First-principles data

RbLaCl4 in R-3m was studied in PET-OMAD-S (machine-learned potential), where its C44 equals 22.41 GPa.